ScAl6GaN8 (P3m1)
functional: r²SCAN
calculated smallest direct gap: 3.420 eV